[transition-state theory on optB88-vdW//r2SCAN+rVV10] methyl-functionalized amorphous SiO2 (model of SiOCH) with 2.8 Si-CH3/nm² and 1.4 OH/nm², reaction O-H* + MoCl5 → O-MoCl4* + HCl, 1.45 nm² cell, gas at 10 Pa (remark: r2SCAN+rVV10 missed its lab check on sticking probabilities; one patch of a glass that a learned potential made; the slab may have a lower form): log10 of the net rate per site in s⁻¹ at 150 °C, for this reaction in the absence of competing ones = 2.5, log10 of the net rate per site in s⁻¹ at 250 °C, for this reaction in the absence of competing ones = 1.8, log10 of the net rate per site in s⁻¹ at 350 °C, for this reaction in the absence of competing ones = 1.4, log10 of the net rate per site in s⁻¹ at 450 °C, for this reaction in the absence of competing ones = 1.0